DFT results

HSE06 hybrid DFT predicts that Cd3Zn5Se4Te4 (space group R3m) has a calculated lowest direct bandgap of 0.934 eV.
DFT (PBEsol) gives O6 Pd2 Zr1 (space group P$\bar{3}$1m) a min. optical phonon freq. at Γ (imag. as negative) of 194.6 1/cm.
DFT-LDA predicts that MnP-type NiSi (space group Pnma) (+6.75% shear, axes [001] and [010]) has an electronic DOS in a window of about ±0.2 eV centered on the Fermi energy of 0.310 states/eV per atom.
DFT (PBEsol) gives Mn5Co3PtNi (space group P4mm) a spin polarisation of the electronic states near the Fermi level of 58.34 % and a largest atomic spin magnetic moment of 3.317 μB.
GLLB-SC predicts that Mg2 Pb2 S1 Se3 (space group P4mm) has a harmonic mean of the directional hole effective masses of 0.288 m₀.
PET-OMat-S (machine-learned potential) predicts that B1 N2 Sc1 (space group C2/m) (+2% [100] uniaxial strain, lateral dimensions fixed) has an energy relative to the unstrained structure of 4.867 meV atom⁻¹ and a longitudinal stress in uniaxial tension (+) or compression (−) of 8.107 GPa.
r2SCAN meta-GGA gives O1 Sc4 Zr1 (space group C2/c) a shortest center-to-vertex distance in the Sc coordination polyhedron of 2.226 angstrom and a distance from Sc to its farthest first-shell neighbor of 2.270 angstrom.
HSE06+BSE gives thortveitite-type Mg$_{2}$As$_{2}$O$_{7}$ (space group C2/m) (-1% strain applied along the [010] axis) a lowest direct exciton binding energy of 0.763 eV, a lowest bright exciton energy of 4.652 eV, a photon energy at which the absorption coefficient reaches 10 μm⁻¹ of 4.520 eV, a reflectance (589 nm) of 8.656 % and an index of refraction at 589 nm of 1.834.
r2SCAN meta-GGA predicts that Ge4 Ni2 Ta1 Zr1 (space group P4mm) (+2.4% shear, axes [001] and [100]) has an average nearest-neighbour interatomic distance of 2.518 angstrom, a shortest center-to-vertex distance in the Ge coordination polyhedron of 2.340 angstrom and a distance from Ge to its farthest first-shell neighbor of 2.898 angstrom.
HSE06 hybrid DFT gives Li2RaGeSe4 (space group I-42m) a calculated lowest direct bandgap of 2.449 eV.
HSE06 hybrid DFT gives Pb2Cd2SnS5 (space group I4mm) (+1% biaxial strain in the (110) plane) an out-of-plane strain normal to (110) of -0.231 %.
DFT (PBEsol) predicts that Cr3 Mn2 Mo2 Ru1 (space group Pmmm) (P = 3 GPa) (remark: doubtful) has a cell volume per atom of 12.5 Å³ per atom.